| Compound | Space group | System | Theory | Remark | Valence band maximum below the vacuum level [eV] | observed |
|---|---|---|---|---|---|---|
| BiSeI (bismuth selenide iodide) | P21/m | freestanding sheet, layer count 2 | r2SCAN+D3(BJ) | - | 6.26 | BiSeI (Pnma): ionisation energy 6.3 eV (approximate, BiOI contamination on sample surface) |
| (10-10) KRhSe2 surface | P-3m1 | 13.2 Å thick film | optB88-vdW | - | 3.65 | - |
| Sn4SSe7 | - | freestanding sheet | SCAN+rVV10 | doubtful | 6.32 | - |
| BeAg2SnS4 | I-42m | (100) surface, 13.1 Å film | r2SCAN | - | 5.46 | - |
| WMo4S4Se6 | Cm | freestanding sheet, 1L nanosheet | LDA | doubtful | 5.93 | - |
| CsRb2LaF6 | C2/m | (010) surface, 10.5 Å film | PBEsol | - | 7.00 | - |
| MgZnTe2 | - | slab cut parallel to the (110) plane, ~11 Å thick, outermost Te replaced by Se | HSE06 | - | 6.06 | - |
| (100) Pb4SnS5 surface | I4/m | 18.6 Å thick film | HISS+SOC | doubtful: the cells may differ in a second way, such as a distortion that only some of them made, so their differences needn't come from the stated change | 4.99 | - |
| RbZnP | P-6m2 | (11-20) surface, 6.1 Å film | r2SCAN+D3(BJ) | - | 3.71 | - |
| (010) Pb5S2SeTe2 surface | C2/m | 6.5 Å thick film | r2SCAN | - | 4.53 | - |
| MgHfN2 | R-3m | (10-10) surface, 3.7 Å film | HSE06 | - | 4.22 | - |
| (100) In6PSb5 surface | C2 | 20.4 Å thick film | MS-PBEl | - | 4.53 | - |
| (010) Ag2TeS2Se surface | Cmc21 | 8.4 Å thick film | HISS | - | 6.35 | - |
| InGaCl6 | - | freestanding sheet | BLYP+D3 | - | 7.71 | - |
| (100) Sn4GeSe5 surface | I4 | 13.9 Å thick film | HISS | - | 4.49 | - |
| (100) Hg2SnSiAs4 surface | I-4 | 9.0 Å thick film | HISS | - | 5.41 | - |